Computed values

With PBEsol ΔSCF on r2SCAN+rVV10 geometries, we obtain for surface-hydroxylated bixbyite-structured Y₂O₃(111) bearing 3.1 bridge-bonded OH per nm² (remark: its lab check passed, but had no case like this; its calibration, in a metal, may not carry over) a core-level Y 3d5/2 binding energy (interior line, about 4 Å deep, from the vacuum level, calibrated to one measured line) of 159.85 eV.